1. hcp Hf (21-33) twin boundary: DFT-r2SCAN (remark: this method missed its lab check) grain boundary energy 0.917 J/m², excess volume per area 0.20 Å
2. asymmetric 45.0° grain boundary (4 -4 1)/(-1 -14 10) (Σ99) in fcc Ir: RPBE (remark: not checked against measurements) grain boundary energy 1.77 J/m²
3. the Σ3 (11-1)/(-1-15)[1-10] asymmetric tilt grain boundary in CsCl-type NiAl: DFT-PBEsol (remark: not checked against measurements) grain boundary energy 0.573 J/m²
4. Σ3 (111)[1-10] symmetric tilt grain boundary in bcc Mo: DFT-PBEsol (remark: the same calculation in r2SCAN missed its lab check) grain boundary energy 1.957 J/m²
5. Σ11 (113)[1-10] symmetric tilt grain boundary in bcc Ta: DFT-r2SCAN (remark: this method missed its lab check) grain boundary energy 1.361 J/m², excess volume per area 0.24 Å
6. Σ5 (210) twin boundary in B20 CoSi: DFT-r2SCAN (remark: not checked against measurements) grain boundary energy 1.029 J/m², excess volume per area 0.17 Å
7. the asymmetric 46.4° grain boundary (12 -11 5)/(16 -3 -5) (Σ29) in bcc W: RPBE (remark: not checked against measurements) grain boundary energy 2.49 J/m²
8. Σ27 (115)[1-10] symmetric tilt grain boundary in rock-salt TiC: RPBE (remark: not checked against measurements) grain boundary energy 1.568 J/m²
9. Σ29 (423)[11-2] symmetric tilt grain boundary in rock-salt MgO: DFT-HSE06 (remark: not checked against measurements) grain boundary energy 2.349 J/m²
10. asymmetric 26.5° grain boundary (7 -12 4)/(-13 -6 2) (Σ19) in CsCl-type RuAl: DFT-PBEsol (remark: not checked against measurements) grain boundary energy 1.3 J/m²
11. asymmetric 46.4° grain boundary (12 -11 5)/(16 -3 -5) (Σ29) in L12 Al3Sc: RPBE (remark: not checked against measurements) grain boundary energy 0.93 J/m²
12. Ag (fcc) Σ=3 symmetric tilt GB, GB plane (112), rotation axis [1-10]: RPBE (remark: the same calculation in r2SCAN missed its lab check; a lower structure may exist; may depend on the cell's size) grain boundary energy 0.291 J/m²